Q: What does r2SCAN+rVV10 give for a 3-atom Ir cluster on the bare IrO₂(110) surface (lowest flat-lying form) (remark: the thin slab distorts)?
A: The min. d(Ir–Ir), intracluster is 2.29 Å, the min. distance to a surface oxygen atom is 1.94 Å, the net atomic charge summed over the cluster, Bader method is 1.19 e, the cluster-projected net spin moment, Hirshfeld scheme is 0.2 μB and the binding energy of the cluster to the surface, relative to the free cluster in the same frozen geometry (positive if bound) is 9.28 eV.

Task: estimate the r2SCAN+rVV10 result for a 4-atom Ir cluster on monolayer MoSe2 (lowest flat-lying form).
Answer: min. d(Ir–Ir), intracluster 2.43 Å, min. distance to a surface selenium atom 2.30 Å, net atomic charge summed over the cluster, Bader method -0.06 e, cluster-projected net spin moment, Hirshfeld scheme 3.6 μB and binding energy of the cluster to the surface, relative to the free cluster in the same frozen geometry (positive if bound) 3.72 eV

Q: What does r2SCAN+rVV10 give for a 3-atom Ir cluster on a free monolayer of MoS2, with one top S in 16 missing (lowest heaped or upright form)?
A: The min. d(Ir–Ir), intracluster is 2.32 Å, the min. distance to a surface sulfur atom is 2.27 Å, the net atomic charge summed over the cluster, Bader method is -0.16 e, the cluster-projected net spin moment, Hirshfeld scheme is 0.8 μB and the binding energy of the cluster to the surface, relative to the free cluster in the same frozen geometry (positive if bound) is 6.73 eV.

Task: estimate the r2SCAN+rVV10 result for a supported Ir cluster of 2 atoms on α-SiO₂(101) (cristobalite) with 4.9 single SiOH/nm² (lowest heaped or upright form).
Answer: min. d(Ir–Ir), intracluster 2.24 Å, min. distance to a surface oxygen atom 2.18 Å, net atomic charge summed over the cluster, Bader method 0.07 e, cluster-projected net spin moment, Hirshfeld scheme 3.9 μB and binding energy of the cluster to the surface, relative to the free cluster in the same frozen geometry (positive if bound) 1.63 eV

Task: estimate the r2SCAN+rVV10 result for a 6-atom Ir cluster on graphene (lowest heaped or upright form).
Answer: min. d(Ir–Ir), intracluster 2.37 Å, min. distance to a surface carbon atom 2.24 Å, net atomic charge summed over the cluster, Bader method 0.55 e, cluster-projected net spin moment, Hirshfeld scheme 5.2 μB and binding energy of the cluster to the surface, relative to the free cluster in the same frozen geometry (positive if bound) 1.83 eV

Q: What does r2SCAN+rVV10 give for 2-atom Ir nucleus on a W(110) substrate (lowest heaped or upright form)?
A: The min. d(Ir–Ir), intracluster is 2.31 Å, the min. distance to a surface tungsten atom is 2.46 Å, the net atomic charge summed over the cluster, Bader method is -0.96 e, the cluster-projected net spin moment, Hirshfeld scheme is 1.6 μB and the binding energy of the cluster to the surface, relative to the free cluster in the same frozen geometry (positive if bound) is 7.00 eV.

Task: estimate the r2SCAN+rVV10 result for a 2-atom Ir cluster on chlorinated monoclinic HfO2(-111), with 2.3 terminal Cl and 6.9 bridging Cl per nm² (lowest form found, including any reaction with the surface) (remark: may include a change of the surface itself; it reacts with the surface, and a lower structure may well be missing).
Answer: min. d(Ir–Ir), intracluster 2.63 Å, min. distance to a surface chlorine atom 2.30 Å, net atomic charge summed over the cluster, Bader method -0.09 e, cluster-projected net spin moment, Hirshfeld scheme 0.0 μB and binding energy of the cluster to the surface, relative to the free cluster in the same frozen geometry (positive if bound) 6.22 eV

Task: estimate the r2SCAN+rVV10 result for 6-atom Ir nucleus on an Ag(111) substrate (lowest flat-lying form).
Answer: min. d(Ir–Ir), intracluster 2.38 Å, min. distance to a surface silver atom 2.65 Å, net atomic charge summed over the cluster, Bader method -0.77 e, cluster-projected net spin moment, Hirshfeld scheme 0.6 μB and binding energy of the cluster to the surface, relative to the free cluster in the same frozen geometry (positive if bound) 10.06 eV

Task: estimate the r2SCAN+rVV10 result for Ir_3/NH-TiN(111) (full NH layer on the next N sites) (lowest heaped or upright form) (remark: an idealized termination).
Answer: min. d(Ir–Ir), intracluster 2.33 Å, min. distance to a surface nitrogen atom 2.03 Å, net atomic charge summed over the cluster, Bader method 0.11 e, cluster-projected net spin moment, Hirshfeld scheme 2.7 μB and binding energy of the cluster to the surface, relative to the free cluster in the same frozen geometry (positive if bound) 3.91 eV

Task: estimate the r2SCAN+rVV10 result for a 6-atom Ir cluster on the bare TiC(100) surface (lowest flat-lying form).
Answer: min. d(Ir–Ir), intracluster 2.47 Å, min. distance to a surface carbon atom 1.95 Å, net atomic charge summed over the cluster, Bader method -1.01 e, cluster-projected net spin moment, Hirshfeld scheme 0.0 μB and binding energy of the cluster to the surface, relative to the free cluster in the same frozen geometry (positive if bound) 16.34 eV

Task: estimate the r2SCAN+rVV10 result for 5-atom Ir nucleus on a Ru(0001) substrate (lowest flat-lying form).
Answer: min. d(Ir–Ir), intracluster 2.58 Å, min. distance to a surface ruthenium atom 2.48 Å, net atomic charge summed over the cluster, Bader method -1.08 e, cluster-projected net spin moment, Hirshfeld scheme 1.3 μB and binding energy of the cluster to the surface, relative to the free cluster in the same frozen geometry (positive if bound) 17.39 eV

Q: What does r2SCAN+rVV10 give for a 4-atom Ir cluster on the bare GaN(101̄0) surface (lowest heaped or upright form)?
A: The min. d(Ir–Ir), intracluster is 2.37 Å, the min. distance to a surface nitrogen atom is 2.11 Å, the net atomic charge summed over the cluster, Bader method is -0.02 e, the cluster-projected net spin moment, Hirshfeld scheme is 2.0 μB and the binding energy of the cluster to the surface, relative to the free cluster in the same frozen geometry (positive if bound) is 8.37 eV.